| Crystal | Space group | System | Method | Result |
|---|---|---|---|---|
| CaYRh₂ | P4/mmm | - | HSE03 | average DOS within approximately ±0.2 eV of the Fermi level 0.349 states/eV per atom; mean magnitude of the group velocity on the Fermi surface 7.138 10⁵ m/s |
| BiSO₃F(010) surface | P2₁/m | slab thickness = 7.1 Å | GGA-PBEsol | surface energy σ 0.2 J/m² |